First-principles data

crystal; case; method; remark; infrared intensity (per cell, field normal to the surface) [km/mol]
α-cristobalite SiO2(101) with 4.9 single silanols per nm²; "band of the O-H stretch of OH bonded to Si (the lower in wavenumber of 2 such; one mode per cell) at the reacting site after the step Y-O-H* + HfCl4 → Y-O-HfCl3* + HCl (earlier: YCp3 binds at O-H and loses Cp as CpH, then H2O replaces the grafted group's Cp with OH, releasing CpH (twice)), 1.6 nm² cell"; r2SCAN+rVV10; "not checked against measurements; one OH had gained or lost an atom beforehand, which the equation doesn't show; the product may have lower forms"; 2.5